Calculations on Pb8S5Se3 (Cm) (Cm order with 50% unlike pairs) with HSE (remark: doubtful: it includes the strain energy of another functional's geometry) yield a ΔE relative to the Cm ordered structure (42% unlike pairs) of 0.178 meV atom⁻¹.

With PET-OMat-S (machine-learned potential), we obtain for Ga5NPAs3 (P1) (P1 order with 40% unlike pairs) a ΔE relative to the Cm ordered structure (42% unlike pairs) of 3.199 meV atom⁻¹.

Calculations on PbIn2HgI3Cl (P1) (Cm order with 37% unlike pairs) with WC (remark: doubtful: it includes the strain energy of another functional's geometry) yield a ΔE relative to the Cm ordered structure (42% unlike pairs) of 11.84 meV atom⁻¹.